Within DFT-PBEsol, the (100) NaZnAs surface in P4/nmm, No. 129 (10.3 Å film) is found to have an IP of 3.70 eV.